Simulation summary

r2SCAN+rVV10 gives MeSH adsorbed on bare cubic TaN(100), distorted (non-dissociative adsorption, θ = 0.65 nm⁻²) (remark: the thin slab distorts; the surface is metastable, as it has a lower form) a slab deformation energy of 0.13 eV, an adsorbate preparation energy of 0.01 eV, an interaction energy between the distorted adsorbate and distorted surface of -1.25 eV, a non-local van der Waals contribution to the adsorption energy of -0.32 eV, an adsorption-induced change in zero-point energy of 0.04 eV and a highest harmonic ν̃ of the adsorbate of 3139 cm-1.
LAK on r2SCAN geometries gives an O atom (bonded to 1 In, 1 Ga and 2 Zn; 3.52 Å from the defect) at interstitial H (charge +1; as a hydroxyl; nearest metals Zn at 2.3 Å, Zn at 2.5 Å, Zn at 2.5 Å, In at 2.6 Å and In at 2.7 Å) in In-Ga-Zn oxide (amorphous, 3:1:2 metal atomic ratio) (remark: such values missed their lab check; a learned potential made the glass; the sign means little, as η is near 1) a ¹⁷O quadrupolar coupling constant C_Q of -2.49 MHz.
r2SCAN+rVV10 predicts that wurtzite AlN with Cr on 16.7% of the cation sites (stress-free, one quasi-random Al40Cr8N48 cell) (remark: the gap is narrow, which makes responses unsure) has a stiffened longitudinal acoustic velocity along c of 9.34 km/s.
binary-encounter-Bethe (BEB) theory on Hartree-Fock orbitals with an ωB97M-V threshold gives gaseous Hf(NMe2)2(OiPr) (name: bis(dimethylamido)(isopropoxo)hafnium) (remark: not checked against measurements; Hartree-Fock's electronic state may differ from DFT's) a Maxwellian electron-impact ionization rate coefficient at T<sub>e</sub> = 2 eV of 2.1e-15 m³/s, a Maxwellian electron-impact ionization rate coefficient at T<sub>e</sub> = 3 eV of 9.8e-15 m³/s, a Maxwellian electron-impact ionization rate coefficient at T<sub>e</sub> = 5 eV of 4.6e-14 m³/s and a Maxwellian electron-impact ionization rate coefficient at T<sub>e</sub> = 10 eV of 2.1e-13 m³/s.
r2SCAN ΔSCF on r2SCAN+rVV10 geometries predicts that a surface In atom (bonded to 5 O; 4.2 Å below the adsorbate-free surface's top heavy atom) beside reacted SiCl4 (split into Cl3Si (on O) and Cl (on Ga)) on amorphous InGaZnO<sub>4</sub> surface with OH at an areal density of 6.9 nm⁻² (adsorbed at a surface density of 0.86 × 10¹⁴ per cm²) (remark: its lab check passed, but had no case like this; one small patch, and a learned potential made the glass; the surface is metastable, as it has a lower form; its calibration, in a metal, may not carry over; other products may be lower) has an In 3d5/2 BE (vs. E<sub>vac</sub> of the adsorbate-free surface, one-point calibration to experiment) of 449.18 eV.
r²SCAN predicts that an In atom (neighbours O at 2.08, 2.12, 2.14, 2.19 and 2.28 Å; nearest metal Zn at 3.06 Å; 5.3 Å from the defect) at an O vacancy (charge +1; the missing O was bonded to 2 In and 2 Zn; nearest metals In at 2.0 Å, Zn at 2.4 Å, In at 2.5 Å, Zn at 2.7 Å and Zn at 2.8 Å) in a-InZnO (In:Zn = 1:3) (remark: not checked against measurements; a learned potential made the glass; it may ionize in a larger cell; this method's Ga and In couplings were 30 to 70% too small in two measured radicals; the isotropic part lacks core polarization; this form is never the stable one in HSE06) has an isotropic hyperfine constant A<sub>iso</sub> of ¹¹⁵In of 153 MHz, a smallest-magnitude principal value of the ¹¹⁵In hyperfine tensor of 150 MHz, a ¹¹⁵In HFCC (intermediate-magnitude principal component) of 150 MHz and a ¹¹⁵In hyperfine coupling tensor principal component (largest in magnitude) of 158 MHz.
r2SCAN+rVV10 predicts that InP (110) surface, bare before adsorption, with 12.2 × 10¹⁴ F atoms/cm² adsorbed (simulation cell with a 1.47 nm² cross-section parallel to the surface) (remark: a rebuilt layer, which a real surface needn't reach; from a provisional projection) has a ⟨ICOHP⟩ of F–P bonds, added F bound to 1 P of -9.40 eV and an average F–P ICOBI of added F atoms coordinated to 1 P of 0.64.
rev-vdW-DF2//r2SCAN+rVV10 predicts that tetrakis(dimethylamido)hafnium adsorbed on a full inhibitor layer of bis(dimethylamino)dimethylsilane (bound by SiMe2(NMe2)2 + H* → SiC4H12N* + C2H7N; 1.8 per nm²), less one molecule per cell, on a-Al<sub>2</sub>O<sub>3</sub> slab with 7.2 surface OH per nm² (cell footprint 1.11 nm²) (remark: not checked against measurements; crowded by its periodic images; one patch of a glass that a learned potential made; the slab has a lower form) has an adsorption energy of the intact molecule, negative when bound of -1.27 eV.
r2SCAN+rVV10 gives the ligand transfer O* + NbF5 → O-NbF4* + F*, which hands F to a top Zn atom (originally bonded to 3 O) on bare wurtzite ZnO(10-10) (1.34 nm² cell) a r(F-Zn) at the TS, bond formed of 1.82 Å, a r(Nb-O) at the TS, bond formed of 1.90 Å, an interatomic Nb-F distance in the activated complex (bond cleaved by the reaction) of 3.05 Å and a minimum possible magnitude of the TS imaginary frequency of 90 cm-1.
ωB97X-D3(BJ) gives gaseous InH(OH2)⁻ (doublet, in loosely held pieces, anion of: aquahydridoindium) a shortest In–H distance of 1.910 Å and a r(In-O) of 3.721 Å.
ωB97M-V/SMD//B3LYP-D4 predicts that Ga–O bond cleavage in Ga(OH)<sub>2</sub>(H<sub>2</sub>O)-OGa(OH)<sub>2</sub>(H<sub>2</sub>O) (a cluster model of Ga<sub>2</sub>O<sub>3</sub>) by HCl in aqueous solution (1 M pre-complexed etchant, +3 explicit H2O, new metal-ligand bond forms first) (remark: this method missed its lab check; the change with temperature is unreliable; the metal has fewer neighbors than in many solids, so may react far more easily than its film; the metal may hold too few waters; ωB97M-V's barriers on metals are below measured ones; forms with a further bridge, which can be much lower, were left out) has a Δ‡G at 80 °C (greatest increase from the reactants or any preceding local minimum) of 26.8 kJ mol⁻¹ and a log10 of the per-bond transition state theory rate in s⁻¹ at 80 °C with 1 M preformed etchant complex of 8.9.
LDA predicts that 4-layer MoS<sub>2</sub> with AbA BcB AbA BcB stacking (site letters run upward through the stack, cations lowercase and anions uppercase) (remark: not checked against measurements) has a fixed lattice constant (a = a<sub>monolayer</sub>) of 3.120 Å, a potential step ΔV (upper minus lower vacuum) of -84.9 mV and an out-of-plane polarization P_2D (positive upward) of -0.752 pC/m.